Simulation summary

[r²SCAN] cubic diamond (C), As_i center (remark: this charge state isn't settled): r_min(As–C), charge state q = +2 = 1.75 Å
[r²SCAN] Si2CN4 [Aea2], As_N center, at the 8b Wyckoff position with 1 C nearest neighbours, average distance 1.21 Å (remark: this charge state isn't settled): r_min(As–C), charge state q = +2 = 1.90 Å, As displacement from the ideal lattice site, charge state +2 = 1.41 Å, r_min(As–C), charge state q = +1 = 1.81 Å, As displacement from the ideal lattice site, charge state +1 = 1.16 Å, r_min(As–C), charge state q = 0 = 1.77 Å, As displacement from the ideal lattice site, charge state 0 = 0.98 Å